LiTl2HgBr5 in Cmc21, orthorhombic was studied in r2SCAN+rVV10, where its NN Li–Br separation equals 2.45 Å, its NN Hg–Br separation equals 2.70 Å and its NN Tl–Br separation equals 3.19 Å.
Ba2PbCeO6 in R-3, rhombohedral was studied in r²SCAN, where its NN Pb–O separation equals 2.18 Å, its NN Ce–O separation equals 2.22 Å and its NN Ba–O separation equals 2.75 Å.
SrCo2Al9 in I41/amd, tetragonal was studied in r²SCAN, where its NN Co–Al separation equals 2.52 Å, its dNN(Al–Al) equals 2.61 Å and its NN Sr–Al separation equals 3.31 Å.
C10H7F2N3O in P-1, triclinic was studied in r2SCAN+rVV10, where its NN C–H separation equals 1.08 Å, its NN C–O separation equals 1.22 Å, its NN C–N separation equals 1.32 Å, its NN C–F separation equals 1.34 Å and its dNN(C–C) equals 1.38 Å.
Within r²SCAN, Zr3Rh2Cu in P4/mmm is found to have a NN Zr–Cu separation of 2.83 Å and a NN Zr–Rh separation of 2.83 Å.
Y3Ir2Si2 in Cmcm, orthorhombic was studied in r²SCAN, where its NN Ir–Si separation equals 2.44 Å and its NN Y–Ir separation equals 2.93 Å.
Within r²SCAN, HgCr4Se8 in F-43m, cubic is found to have a NN Cr–Se separation of 2.50 Å and a NN Hg–Se separation of 2.57 Å.
Ni2O(BO3) in Pnma, orthorhombic was studied in r2SCAN+U, where its NN B–O separation equals 1.34 Å and its NN Ni–O separation equals 1.89 Å.
Within r²SCAN, Y5Rh4Au in P4/mmm, tetragonal is found to have a NN Y–Rh separation of 2.95 Å and a NN Y–Au separation of 3.10 Å.
RbZn2(BO3)Cl2 in R32 was studied in r²SCAN, where its NN B–O separation equals 1.37 Å, its NN Zn–O separation equals 1.95 Å, its NN Zn–Cl separation equals 2.26 Å and its NN Rb–Cl separation equals 3.28 Å.
Within r2SCAN+U+rVV10, Na6VBr6Cl2 in Fm-3m, cubic is found to have a NN V–Br separation of 2.68 Å and a NN Na–Cl separation of 2.88 Å.
Within r²SCAN, ThCr2Si2-type BaZn2P2 is found to have a NN Zn–P separation of 2.47 Å and a NN Ba–P separation of 3.40 Å.